the CuCl adsorbate on Cu(111) was studied in rev-vdW-DF2 (remark: this method missed its lab check), where its adsorption energy (negative if bound) equals -2.44 eV and its formation energy (against Cu(s), HCl(g) and H2(g)) equals -0.35 eV.
Within RPBE, atomic Br adsorbed on bare cubic TaN(100), distorted (0.65/nm² coverage) (remark: the same calculation in r2SCAN+rVV10 missed its lab check; the thin slab distorts; the surface is metastable, as it has a lower form) is found to have an adsorption energy (negative if bound) of -3.41 eV and an adsorption energy (against half a free Br2 molecule) of -2.29 eV.
Within ωB97M-V//r²SCAN+rVV10, TiF4 adsorbed on α-cristobalite SiO2(101) with a mixed termination of 2.4 trimethylsiloxy and 2.4 OH nm⁻² (associative (non-dissociative) adsorption at 0.61 nm⁻²) (remark: not checked against measurements; distant slab atoms move, so it may depend on the cell's size; one of several forms of this termination) is found to have an adsorption energy (negative if bound) of -0.81 eV.
Within RPBE//rev-vdW-DF2, NiCp2 adsorbed on Si-terminated NiSi2(111) (remark: the same calculation in rev-vdW-DF2 missed its lab check) is found to have an adsorption energy (negative if bound) of -0.12 eV and a formation energy (against Ni(s), CH4(g) and H2(g)) of 13.84 eV.
Within optB88-vdW//rev-vdW-DF2, cod adsorbed on Ru(0001) (cod: 1,5-cyclooctadiene) (remark: the same calculation in rev-vdW-DF2 missed its lab check) is found to have an adsorption energy (negative if bound) of -2.04 eV and a formation energy (against CH4(g) and H2(g)) of 6.09 eV.
HI adsorbed on bare NiSi(010), in the setting Pnma, whose b is the shortest axis (coverage 0.89 per nm², intact) was studied in r²SCAN+rVV10 (remark: not checked against measurements; the thin slab distorts; at best metastable, as a reacted form is lower in r2SCAN+rVV10), where its adsorption energy (negative if bound) equals -0.62 eV.
NH3 on amorphous HfO2 with 6.7 OH/nm² (associative (non-dissociative) adsorption at 0.84 nm⁻²) was studied in RPA@PBEsol//r²SCAN+rVV10 (remark: not checked against measurements; one small patch, and a learned potential made the glass), where its adsorption energy (negative if bound) equals -0.94 eV.
the HF adsorbate on Mo(321) was studied in rev-vdW-DF2 (remark: this method missed its lab check), where its adsorption energy (negative if bound) equals -0.55 eV.
N2H4 adsorbed on amorphous Al2O3 with 7.2 F per nm² (coverage 0.90 per nm², intact) was studied in HSE06-D3//r²SCAN+rVV10 (remark: not checked against measurements; one small patch, and a learned potential made the glass; the surface is metastable, as it has a lower form), where its adsorption energy (negative if bound) equals -1.84 eV.
Within r²SCAN+rVV10, atomic F adsorbed on bare tetragonal SrTiO3(001), TiO2-ended (0.83/nm² coverage) (remark: not checked against measurements; a self-trapped state could be lower; the gap nearly closes, so it's sensitive to the cell and method; the real surface's reconstruction is left out) is found to have an adsorption energy (negative if bound) of -3.45 eV and an adsorption energy (against half a free F2 molecule) of -2.58 eV.
Within RPA+rSE@PBEsol//r²SCAN+rVV10, H2O on Si(110) terminated by one H atom per surface Si atom (associative (non-dissociative) adsorption at 0.80 nm⁻²) (remark: not checked against measurements) is found to have an adsorption energy (negative if bound) of -0.13 eV.
SiMe3F adsorbed on bare C54-TiSi2(001) (associative (non-dissociative) adsorption at 0.64 nm⁻²) was studied in optB88-vdW (remark: not checked against measurements; the thin slab distorts; the surface is metastable, as it has a lower form; at best metastable, as a reacted form is lower in r2SCAN+rVV10), where its adsorption energy (negative if bound) equals -0.98 eV.
Within r²SCAN+rVV10//rev-vdW-DF2, SiH2F2 adspecies on the Si termination of NbSi2(10-12) (remark: the same calculation in rev-vdW-DF2 missed its lab check; some starts fell apart, so it may be short-lived) is found to have an adsorption energy (negative if bound) of -0.95 eV and a formation energy (against HF(g), SiH4(g) and H2(g)) of -3.56 eV.
adsorbed SiCl4 on β-Si3N4(0001) terminated with 6.0 Cl plus 6.0 NH per nm² (associative (non-dissociative) adsorption at 0.67 nm⁻²) was studied in RPA@PBEsol//r²SCAN+rVV10 (remark: not checked against measurements), where its adsorption energy (negative if bound) equals -0.26 eV.
Within HSE06-D3//r²SCAN+rVV10, adsorbed WCl5 on clean MgO(100) (associative (non-dissociative) adsorption at 0.71 nm⁻²) (remark: not checked against measurements; a bond of the surface opens) is found to have an adsorption energy (negative if bound) of -3.52 eV.
Within r²SCAN+rVV10, HfCl4 adsorbed on GaN(0001), with H on three in four of the top Ga atoms (associative (non-dissociative) adsorption at 0.95 nm⁻²) (remark: not checked against measurements; the slab has an unscreened polarization field; a bond of the surface opens) is found to have an adsorption energy (negative if bound) of -2.17 eV.